GGA-PBEsol predicts that Sr₂RaSe₃ in P-3m1 ((11-20)-plane biaxial strain: -1%) has a computed VBM–CBM gap of 1.9 eV.

PET-MAD-S 1.6 (machine-learned potential) gives Na2CaHfTe4 in P2/m (at 8 GPa) (remark: without LO-TO splitting) a highest Γ-point phonon frequency of 257 cm^-1.

BEEF-vdW gives Co₃VS₄ in P-43m a lowest zone-center optical phonon frequency (negative if imaginary) of 112.4 cm^-1.

GGA-PBEsol gives Cs2Na3LiAs2 in Pm a heat of formation of -0.4 eV atom⁻¹.

r²SCAN gives Ag₄SiGeSe₆ in Cm a density of 5.517 g/cm³, an average nearest-neighbor distance ⟨dNN⟩ of 2.416 angstrom, an a of 7.403 angstrom, a b lattice parameter of 12.21 angstrom, a cell length c of 7.406 angstrom and a β angle of the conventional unit cell of 115.2 degrees.

PET-OMAD-S (machine-learned potential) predicts that Au₅W in Cmmm (same cell size and shape as WIr₅) has a lowest zone-center optical phonon frequency (negative if imaginary) of 116.4 cm^-1.

vdW-DF2 predicts that As₂O₂S in C2/c has a computed minimum direct band gap of 1.740 eV.

TM predicts that In₃ScLa₂Te₆ in Cm (remark: doubtful: it includes the strain energy of another functional's geometry) has a heat of formation of -0.9 eV atom⁻¹.

rev-vdW-DF2 predicts that PdBaSbO₆ in P312 has a V/N of 16 Å³ per atom.

GGA-PBEsol gives CsRbGeBr4 in I4mm (+1% biaxial strain in the (110) plane) (remark: doubtful) an ε∞ (isotropic average) of 5.261 and a directionally averaged long-wavelength refractive index of 2.294.

HSE predicts that Pt₅Mn in Cmmm has a N(E) within ~0.2 eV of EF of 0.458 states/eV per atom, a spin polarization P close to the Fermi level of 14.32 %, a shear modulus (VRH average) of 94.07 GPa, a Young's modulus E in the Hill approximation of 248.8 GPa, a maximum local spin moment of 4.357 μ_B and a Hill-averaged Poisson ratio of 0.322.

optPBE-vdW predicts that AlIn₄PAs₄ in Imm2 has a heat of formation of -0.3 eV atom⁻¹.

PET-OMat-S+D3(BJ) (machine-learned potential) gives Pb₂NaKBr₆ in R3 a lowest zone-center optical phonon frequency (negative if imaginary) of 36.09 cm^-1.

GGA-PBEsol gives Fr5CuO2Po in P4/mmm an elastic constant C44 of 3.80 GPa, a Hill-averaged Poisson ratio of 0.348, a polycrystalline longitudinal elastic wave velocity vl of 2.036 km s⁻¹, a polycrystalline transverse sound velocity of 0.983 km s⁻¹ and a θD^el of 97.06 K.

SevenNet-l3i5 (machine-learned potential) gives Cs2KZrOF5 in I4mm a heat of formation of -3.1 eV atom⁻¹.

r²SCAN gives Al₄CuPtRh₂ in R-3m (remark: without LO-TO splitting) a highest Γ-point phonon frequency of 328 cm^-1.

HSE gives Hg3Se2Te in C2 a computed VBM–CBM gap of 0.9 eV.

GGA-PBEsol gives PbNi₃ in P6₃/mmc (remark: without LO-TO splitting) a highest Γ-point phonon frequency of 251 cm^-1.

HSE predicts that AlBaSr₂ in P4mm has a computed VBM–CBM gap of 0.0 eV.

MACE-MPA-0 (machine-learned potential) gives AlIr₂VY in I-4m2 a lowest zone-center optical phonon frequency (negative if imaginary) of 86.06 cm^-1.

GGA-PBEsol gives VNbN₂ in Imm2 (+1.2% strain applied along the [001] axis) (remark: doubtful) an electron-phonon mass enhancement parameter λ of 0.093 and a mean free path of electrons at room temperature of 19.25 nm.

GGA-PBEsol predicts that Pb₇S₅Se₂ in R3m has an elastic constant C44 of 13.89 GPa.

MACE-MPA-0 (machine-learned potential) gives RhLaP in I4₁md (-1.6% strain applied along the [110] axis) a lowest zone-center optical phonon frequency (negative if imaginary) of 66.09 cm^-1.

PET-OMAD-S (machine-learned potential) gives Sn₂Pb₃SeTe₄ in R3m a heat of formation of -0.4 eV atom⁻¹.